Computed values

1. ZrN (Fm-3m, No. 225), substitutional Rh impurity at the Zr site (RhZr), chemical potentials bounded by the elemental phases or spontaneous vacancy formation, competing compounds not considered: DFT-r2SCAN (remark: not checked against measurements) solution energy (Zr-rich, Rh from bulk Rh) 3.83 eV, solution energy (N-rich, Rh from bulk Rh) 1.62 eV
2. Mo3Al (Pm-3n, No. 223), substitutional Zr impurity at the Al site (ZrAl): RPBE on r2SCAN geometries (remark: not checked against measurements) solution energy (against bulk Zr and bulk Al) 1.91 eV
3. RhSi (Pnma, No. 62), substitutional W impurity at the Rh site (WRh): RPBE on r2SCAN geometries (remark: not checked against measurements) solution energy (against bulk W and bulk Rh) 2.35 eV
4. WN (Pm-3m), Ar trapped at a vacancy of N, Ar next to 4 W and 8 N, including the vacancy's formation, Ar taken from Ar gas, removed N referred to the pure element: PBEsol on rescaled r2SCAN geometries (remark: not checked against measurements) solution energy (without zero-point energy) 8.49 eV, solution energy (with zero-point energy from r2SCAN) 8.54 eV
5. PtAl2 (Fm-3m, No. 225), substitutional Zn impurity at the Pt site (ZnPt), chemical potentials bounded by the elemental phases or spontaneous vacancy formation, competing compounds not considered: PBEsol on r2SCAN geometries (remark: not checked against measurements) solution energy (Pt-rich, Zn from bulk Zn) 2.39 eV, solution energy (Al-rich, Zn from bulk Zn) -0.21 eV
6. TaN (P-6m2, No. 187), interstitial Cl (Cl_i), lowest-energy site, Cl kicks out N and occupies its site, Cl coordinated by 6 Ta and 4 N, host N displaced off-lattice, Cl referenced to HCl with H2 as by-product: RPBE on rescaled r2SCAN geometries (remark: not checked against measurements; the small cell strains the interstitial, raising its energy) solution energy (without zero-point energy) 10.02 eV, solution energy (with zero-point energy from r2SCAN) 10.06 eV
7. Pd2Si (P-62m, No. 189), substitutional K impurity at the Pd site (KPd), lowest-energy inequivalent site: DFT-r2SCAN (remark: not checked against measurements) solution energy (against bulk K and bulk Pd) 2.51 eV
8. CoSi2 (Fm-3m, No. 225), substitutional Cd impurity at the Si site (CdSi): PBEsol on r2SCAN geometries (remark: not checked against measurements) solution energy (against bulk Cd and bulk Si) 2.67 eV